r2SCAN meta-GGA gives HfVZn2 in R3m an average volume per atom of 15.6 A^3/atom.